1. GaP, Ir at the Ga position (Ir$_{\mathrm{Ga}}$), charge +2, atom: P with 1 Ir at 2.27 Å and 3 Ga at 2.43 Å, 2.3 Å from the defect: r2SCAN ΔSCF (remark: such values missed their lab check, which had only other elements; one k-point can split like atoms by about 0.3 eV) initial-state term of ΔE$_{B}$(P 2p) (defective minus perfect crystal) 1.30 eV